[LDA on r2SCAN+rVV10 geometries] polar Pca2_1 Hf0.5Zr0.5O2(001) slab between the (110) faces of two molybdenum electrodes shorted together, 8 cation planes thick, ordered alloy, bcc Mo strained to fit the film, abrupt single-domain model, polarization counted from cubic fluorite, with W in place of all the outermost cations and 1 O added for each outermost cation at its top interface, polarized toward the top interface (remark: not checked against measurements): shift in the top-electrode electron injection barrier, referenced to the stoichiometric interface = 0.00 eV
[r2SCAN+rVV10] polar Pca2_1 Hf0.5Zr0.5O2(111) slab between the (0001) faces of two ruthenium electrodes shorted together, 6 cation planes thick, ordered alloy, hcp Ru strained to fit the film, abrupt single-domain model, polarization counted from cubic fluorite, with Si in place of all the outermost cations at its top interface, polarized away from the top interface (remark: not checked against measurements; the film became distorted at an interface): shift in the top-electrode electron injection barrier, referenced to the stoichiometric interface = -0.12 eV